Task: estimate the HSE06 on r²SCAN geometries result for Si₃Ge (space group P-4m2) in which Mn replaces 2.08% of the Si atoms (7.5×10²⁰ cm⁻³) (ordered (non-random) alloy, ordered array of neutral dopants, site adjacent to 2 Si and 2 Ge atoms, undoped-host r2SCAN cell, site point group C2v, SOC off) (remark: not checked against measurements; another form is close in energy, and other methods may prefer it; unreliable, as the coarse k-mesh may polarize the carriers falsely; its carriers are neither clearly free nor bound).
Answer: minority-minus-majority spin splitting of the conduction band minimum (CBM) -0.014 eV